1. HfRu(111) [Pm-3m]/C(111) [Fd-3m] junction, coincidence cell 4: r2SCAN+rVV10 smallest cross-interface atomic separation 2.24 angstrom
2. P63/mmc Co(0001) on P63/mmc InGaO3(0001): r2SCAN+rVV10 smallest cross-interface atomic separation 1.89 angstrom, interfacial dipole -0.809 eV